Computed values

Calculations on Mn6IrGa (Fm-3m, cubic) with r2SCAN (remark: the magnetic order is undecided) yield a net spin moment of 0.80 μ_B/atom.
Calculations on FeAlSb (Ima2) with r2SCAN+rVV10 yield a V/N of 16.4 Å^3/atom.
In the lab, B2O3 (phase not stated) shows a mean surface energy of 0.096 J/m² (solid). Calculations on alpha-B2O3(10-11) surface with r2SCAN+rVV10 yield a surface energy σ of 0.56 J/m2.
Calculations on Li4Ca7LaNi4N8(102) surface (P-4, tetragonal) with r2SCAN (remark: perhaps lowered by a distortion) yield a surface energy σ of 1.08 J/m2.